{"formula": "Ba2Fe3RuGe4", "sg": "C2", "xc": "r²SCAN", "formation energy [eV atom⁻¹]": -0.24}
{"formula": "GaSiO2", "sg": "P1", "xc": "r²SCAN", "formation energy [eV atom⁻¹]": -2.20}